We ran PBE on Cs2Sn4Cl5Br5 (Cm, monoclinic) and found that its mean separation ⟨d⟩ between cesium and its 10 closest neighbors is 3.810 angstrom.